First-principles data

Crystal & Space group & Case & Theory & Remark & Result \\
\hline
Ge$_{4}$SSe$_{3}$ & P$\bar{1}$ & Sn at the S position, atomically ordered alloy & r²SCAN+rVV10 & - & Bader charge of the Sn atom (defect charge +4) 0.77 e; Bader charge of the Sn atom (defect charge +2) 0.59 e; Bader charge of the Sn atom (defect charge 0) 0.24 e; Bader charge of the Sn atom (defect charge -1) 0.10 e; Bader charge of the Sn atom (defect charge -2) 0.03 e \\
B$_{2}$Zr & P6/mmm & migration of the Sb interstitial & r2SCAN & - & Bader charge of Sb (in the lowest state) -0.75 e; magnetic moment of Sb (in the lowest state) 0 μB; relaxation volume (in the lowest state) 33.2 Å³; shortest Sb-B distance (in the lowest state) 2.14 Å; shortest Sb-Zr distance (in the lowest state) 2.68 Å \\
the aqueous cleavage of the Ge-O bond of Ge(GeH3)2(OH)-OGeH3 (a cluster model of germanium's native oxide) by HF with H3O⁺ & - & 3 further explicit waters, etchant at 1 mol/L, its parts already together, an alternative to the lowest path found, associative path & ωB97M-V/SMD//B3LYP-D4 & this method missed its lab check & Gibbs energy barrier at 25 °C (largest rise from the reactants or any minimum reached first) 16.4 kJ/mol \\
CNb & Fm$\bar{3}$m & Mg interstitial & r2SCAN & - & Bader charge of Mg 1.56 e; magnetic moment of Mg 0 μB; relaxation volume 18.3 Å³; shortest Mg-C distance 2.01 Å; shortest Mg-Nb distance 2.34 Å \\
Zr & P6$_{3}$/mmc & migration of the C interstitial, direction of maximum diffusivity, which lies in the (001) plane & r²SCAN+rVV10 + harmonic transition-state theory on rescaled r²SCAN geometries and vibrations & the same calculation in r2SCAN missed its lab check on diffusivities & log10 of the diffusivity in m²/s (100 °C) -36.3; log10 of the diffusivity in m²/s (400 °C) -22.7; log10 of the diffusivity in m²/s (800 °C) -16.4; activation energy of diffusion (Arrhenius slope at 400 °C) 2.25 eV; log10 of the diffusion prefactor D0 in m²/s (400 °C) -5.9 \\
Y-O bond breaking by HF(aq) in Y$_{2}$O$_{3}$ modeled as an YF$_{2}$(H$_{2}$O)-OY(OH)$_{2}$(H$_{2}$O) cluster & - & 3 added explicit waters, c(etchant) = 1 mol/L, via initial addition of the new group to the metal & r²SCAN-D4/SMD//B3LYP-D4 & this method missed its lab check; includes the metal's uptake of water; the metal may hold too few waters; forms with a further bridge, which can be much lower, were left out & Gibbs energy of the intermediate relative to the separated reactants (with the bond whole and a new group other than water on the metal, 25 °C) -126.1 kJ/mol; Gibbs energy of the second transition state relative to the separated reactants (Y-O breaks, 25 °C) -95.0 kJ/mol; Gibbs energy of the product complex relative to the separated reactants (25 °C) -103.1 kJ/mol \\
amorphous In-Ga-Zn oxide (In:Ga:Zn = 1:3:6) & - & O atom (neighbours Ga at 1.89 Å (which has 4 O), Zn at 1.93 Å (4 O), In at 2.07 Å (6 O)), defect-free, quenched sample 5, 1 eV broadening, energy scale calibrated to ZnO's measured peak & r²SCAN with a full core hole & not checked against measurements; a learned potential made the glass & peak cross-section of the O K-edge absorption (1st of 4 peaks) 0.93 Mb; peak cross-section of the O K-edge absorption (2nd of 4 peaks) 0.96 Mb; peak cross-section of the O K-edge absorption (3rd of 4 peaks) 0.73 Mb; peak cross-section of the O K-edge absorption (4th of 4 peaks) 0.56 Mb \\
isolated Mn adatom on W(211) & - & - & transition-state theory on RPBE with PBEsol's prefactor & the same calculation in r2SCAN+rVV10 missed its lab check on barriers; the prefactor is assumed, and may be tenfold off & rate per path of exchange with a surface atom (25 °C) 1.2e-21 s⁻¹; rate per path of exchange with a surface atom (100 °C) 6.3e-15 s⁻¹; rate per path of exchange with a surface atom (250 °C) 2.9e-07 s⁻¹; rate per path of exchange with a surface atom (400 °C) 0.0052 s⁻¹ \\
α-As2Te3 & C2/m & Nb on As's site, on the 4i site with 6 Te neighbours at a mean 2.87 Å & HSE06 & spin-orbit coupling matters here, and is left out; less sure for a partly filled d or f shell; a charge may not be stable; this method missed its lab check & transition level above valence band (+2/+1) 0.22 eV; transition level below conduction band (+2/+1) 0.51 eV \\
GaInO$_{4}$Zn & P2/m & Re at the Ga position, Ga and Zn ordered in rows, charge +2, spin 1, about Cs symmetry, nucleus: Zn with 4 O at 1.93 to 2.07 Å, 3.29 Å from the atom with the most spin, mean of 2 alike & HSE06 & the isotropic part lacks core polarization & principal ⁶⁷Zn hyperfine value (smallest in size) 4.93 MHz; principal ⁶⁷Zn hyperfine value (middle in size) 5.05 MHz; principal ⁶⁷Zn hyperfine value (largest in size) 5.74 MHz \\
cubic O$_{3}$Y$_{2}$ & - & Ge at the Y position adjacent to the O self-interstitial, charge +2, spin 1/2, on the Y site with 6 O at a mean 2.28 Å, about C1 symmetry, nucleus: Y with 6 O at 2.21 to 2.41 Å, 2.33 Å from the atom with the most spin & HSE06 & the isotropic part lacks core polarization & isotropic ⁸⁹Y hyperfine coupling a 5.36 MHz; axial ⁸⁹Y hyperfine coupling b (A∥ = a + 2b) 0.18 MHz \\
individual ruthenium adatom on a two-monolayer pseudomorphic copper film on Mo(110) & - & - & r²SCAN+rVV10 & the adatom is metastable, as it's lower once it enters or rearranges the surface; the adatom is partly embedded, or the surface buckles under it; probably depends on the cell's size; functionals disagree on its spin; the added element's arrangement is assumed & energy change on exchange with a surface atom 0.003 eV \\
elementary step Co(Me-amd)(ads) + O(ads) → Co(ads) + CH$_{3}$NC(CH$_{3}$)(O)NCH$_{3}$(ads) on Co(0001) & - & Me-amd: N,N'-dimethylacetamidinate & optB88-vdW//rev-vdW-DF2 & this method puts whole depositions too far uphill & reaction energy (each species adsorbed separately) 1.36 eV \\
Ru & P6$_{3}$/mmc & N_i–S_Ru defect pair, supercell with 96 lattice sites & r2SCAN & not checked against measurements; the interaction reaches far, so further shells and periodic images may matter; only an order of magnitude, with no vibrational entropy & log10 of the equilibrium pairing constant (the pairs' concentration over the product of the lone atoms', all per host atom, in dilute solution at 100 °C) 13.6; log10 of the equilibrium pairing constant (the pairs' concentration over the product of the lone atoms', all per host atom, in dilute solution at 400 °C) 7.7 \\
rock-salt MgO & - & Li at the Mg position adjacent to Ti at the Mg position, charge 0, spin 1/2, about Cs symmetry, nucleus: Mg with 6 O at 2.07 to 2.13 Å, 2.96 Å from the atom with the most spin, mean of 2 alike & PBEsol on HSE06 geometries & the isotropic part lacks core polarization & isotropic ²⁵Mg hyperfine coupling a -1.10 MHz; axial ²⁵Mg hyperfine coupling b (A∥ = a + 2b) -0.18 MHz \\
the transition state of the gas-phase protolysis TaCl3I2 + HI → TaCl2I3 + HCl & - & singlet path & ωB97X-D3(BJ) & - & Ta-Cl distance (breaking bond) 2.53 Å; Ta-Cl Mayer bond order (breaking bond) 0.66; H-I distance (breaking bond) 1.82 Å; H-I Mayer bond order (breaking bond) 0.56; Ta-I distance (forming bond) 2.92 Å; Ta-I Mayer bond order (forming bond) 0.60 \\
vacancy-compensated Y-doped zinc-blende ZnO (Y on 4.17% and vacancies on 2.08% of cation sites) & - & fully relaxed, single Zn$_{45}$Y$_{2}$O$_{48}$ SQS & r²SCAN+rVV10 & not checked against measurements & energy relative to the wurtzite phase 21.2 meV per formula unit \\
a-InGaZnO (In:Ga:Zn = 1:2:1) & - & nearest metal to an H on metal at an O vacancy holding two H (charge 0) & LAK ΔSCF on r²SCAN geometries & not checked against measurements; a learned potential made the glass; some sites include a lasting rearrangement of the glass & core-level Ga 2p binding-energy shift (relative to its element's mean in the defect-free film, mean over 9 sites where that is Ga) -0.08 eV; core-level Ga 2p binding-energy shift (relative to its element's mean in the defect-free film, lowest of 9 sites where that is Ga) -0.39 eV; core-level Ga 2p binding-energy shift (relative to its element's mean in the defect-free film, highest of 9 sites where that is Ga) 0.22 eV; scatter (1σ) of the core-level Ga 2p binding-energy shift (over 9 sites where that is Ga) 0.22 eV; core-level Ga 2p binding-energy shift (relative to its element's mean in the defect-free film, mean over the 5 sites where it's bonded to 3 O and 1 H) -0.04 eV; core-level Ga 2p binding-energy shift (relative to its element's mean in the defect-free film, mean over the 4 sites where it's bonded to 4 O and 1 H) -0.13 eV \\
shorted capacitor of polar (Pca21) ZrO2 (001) on Ti-ended TiN(111) and under Mo(110) & - & 8 cation planes thick, rock-salt TiN and bcc Mo strained to fit the film, abrupt single-domain model, polarization counted from cubic fluorite & RPBE on r²SCAN+rVV10 geometries & not checked against measurements & energy difference between the polarities (polarized up minus down) -0.69 J/m² \\
reaction AlH(CH3)2* → AlH(CH3)* + CH3* on Al-terminated RuAl(100) precovered with 1.9 chd per nm² & - & 1.61 nm² cell, chd: 1,3-cyclohexadiene & optB88-vdW//rev-vdW-DF2 & the same calculation in rev-vdW-DF2 missed its lab check on clean surfaces' barriers & activation barrier from the adsorbed reactant 0.96 eV; reverse activation barrier from the separately adsorbed products 0.59 eV; energy of the transition state relative to the gas-phase reactant -1.11 eV \\
a-InGaZnO (In:Ga:Zn = 1:4:1) & - & Ga atom (bonded to 4 O at 1.84 to 1.89 Å) (the higher in coupling of 2 such), defect-free quenched configuration #3 & r²SCAN with semicore states & such values missed their lab check; a learned potential made the glass & quadrupole coupling C_Q of ⁷¹Ga 14.9 MHz \\
p(2×2) asymmetric-dimer phase of clean Si$_{0.5}$Ge$_{0.5}$(100) & - & Cl atom (in Cl5Si2; bonded to Si; Cl-Si 2.10 Å) of reacted Si2Cl6 (split into Cl5Si2 (on Ge) and Cl (on Si)), coverage = 0.82/nm2 & PBEsol ΔSCF on r²SCAN+rVV10 geometries & its lab check passed, but had no case like this; one random arrangement of the alloy; other products may be lower & core-level Cl 2p3/2 binding energy (from the vacuum level of the adsorbate-free surface, calibrated to one measured line) 205.07 eV \\
gaseous Cu(acac)(NCMe) & - & name: (acetonitrile)(acetylacetonato)copper & r²SCAN-D4//ωB97X-D3(BJ) & not checked against measurements; the ion may have a lower form & adiabatic electron affinity (the anion is rearranged) 0.17 eV \\
HfO$_{4}$Si & I4$_{1}$/amd & La at the Hf position adjacent to Ti at the Hf position, ground-state configuration in each charge state & HSE06 & not checked against measurements & relaxation volume (charge -1, Fermi level at the valence band top) 11.4 Å³; relaxation volume (charge -1, Fermi level at the conduction band bottom) 7.5 Å³; slope of the formation energy with tensile biaxial strain in the (001) plane (charge -1, Fermi level at the valence band top) -197 meV/%; slope of the formation energy with tensile strain under uniaxial stress along [100] (charge -1, Fermi level at the valence band top, minimum over orientations) -94 meV/%; slope of the formation energy with tensile strain under uniaxial stress along [100] (charge -1, Fermi level at the valence band top, maximum over orientations) -93 meV/% \\
zinc-blende GaP & F-43m & Cd on Ga's site next to interstitial H, in its lowest form at each charge & HSE06 & not checked against measurements & relaxation volume (charge 0) 17.8 Å³; slope of the formation energy with tensile biaxial strain in the (001) plane (charge 0) -112 meV/%; slope of the formation energy with tensile strain under uniaxial stress along [110] (charge 0, minimum over orientations) -57 meV/%; slope of the formation energy with tensile strain under uniaxial stress along [110] (charge 0, maximum over orientations) -52 meV/% \\
reaction Cu(hfac)(cod)* → Cu(hfac)* + cod* on Al-terminated θ-CuAl2(001) precovered with 3.8 CH3 per nm² & - & 1.83 nm² cell, cod: 1,5-cyclooctadiene, hfac: hexafluoroacetylacetonate & rev-vdW-DF2 & this method missed its lab check on clean surfaces' barriers; the saddle has no imaginary mode on a rigid slab; the surface itself rearranges; the search may have missed a lower arrangement of the layer; further bonds break past the saddle & energy of the transition state relative to the gas-phase reactant -2.39 eV \\
O vacancy with added H near the amorphous HfO$_{2}$/amorphous Al$_{2}$O$_{3}$ interface & - & within non-crystalline HfO$_{2}$, 1.9 Å from interface no. 1 & HSE06 & one site in one model; the defect moves or rebonds away from this site; a lower structure may be missing; the passivant doesn't stay bonded at the defect; a nearby site is lower; a lower state of another sort isn't counted; includes a wider rearrangement of the stack; not checked against measurements & binding energy (positive if bound) relative to interstitial H 5.8 Å into the amorphous HfO2 (Fermi level at the VBM of amorphous HfO2) -1.79 eV; binding energy (positive if bound) relative to interstitial H 5.8 Å into the amorphous HfO2 (Fermi level at mid-gap of amorphous HfO2) -1.79 eV \\
antipolar orthorhombic (Pbca) ZrO2 with Ba on 6.25% of the cation sites and compensating vacancies on 3.12% of the O sites & - & clamped to the polar phase's (001) plane at 0% biaxial strain, in its own lowest orientation, one quasi-random Zr30Ba2O62 cell & PBEsol & not checked against measurements & calculated band gap (counting any defect levels) 3.7 eV \\
reaction Ti(N(CH3)2)2(NH3)(Cp)* → Ti(N(CH3)2)(NH3)(Cp)* + N(CH3)2* on N/Ti-terminated TiN(100) & - & - & RPBE//rev-vdW-DF2 & the barrier may be too low, as DFT didn't follow the whole path & activation barrier from the adsorbed reactant 0.76 eV \\
GaN(10$\bar{1}$0) with 1 ML NH$_{2}$ atop surface Ga and 1 ML H atop surface N (one per site) & - & gain peak (mostly the antisymmetric deformation of CH3 bonded to Si) in the infrared difference spectrum (after less before, reacting groups only, field normal to the surface, 20 cm-1 line width) of the step N-H* + SiMe3(NMe2) → N-SiMe3* + HNMe2, in-plane cell area of 1.0 nm² & r²SCAN+rVV10 & the product may have lower forms & harmonic wavenumber 1453 cm-1 \\
hydroxylated m-HfO$_{2}$($\bar{1}$11) surface (OH coverage: 2.3 nm⁻² terminal, 2.3 nm⁻² bridging) & - & band of the scissor of CH2 bonded to Al and C (2 modes per cell) at the reacting site after the step O-H* + AlEt3 → O-AlEt2* + C2H6, in-plane cell area of 1.3 nm² & r²SCAN+rVV10 & such values missed their lab check in r2SCAN+rVV10; the product may have lower forms & harmonic wavenumber of the band's lowest mode 1430 cm-1; harmonic wavenumber of the band's highest mode 1435 cm-1 \\
Cl loss from WOCl$_{4}$* to give WOCl$_{3}$* and Cl* on the Si-terminated (112) facet of tetragonal-phase WSi$_{2}$ already carrying 7.2 H adatoms per nm² & - & in-plane cell area 1.24 nm² & RPBE//rev-vdW-DF2 & the layer rearranges into a higher form than its reference, and a lower one may exist; any barrier to entering the layer is left out; DFT didn't follow the whole path & energy of the transition state relative to the gas-phase reactant 0.60 eV \\